[r2SCAN] a-InGaZnO4 (cooling rate 3 K/ps), O atom (bonded to 2 Ga and 2 Zn; to 1 In, 1 Ga and 1 Zn without the defect; 2.33 Å from the defect) at interstitial H (charge -1; as a hydroxyl; nearest metals Ga at 2.4 Å, In at 2.6 Å, Ga at 2.7 Å, Ga at 2.9 Å and Zn at 3.1 Å) (remark: such values missed their lab check; a learned potential made the glass; metals trap two of the electrons, and in HSE06 such forms are almost never as stable as charge +1; the sign means little, as η is near 1): quadrupole coupling C_Q of ¹⁷O = -1.94 MHz, field-gradient asymmetry η = 0.99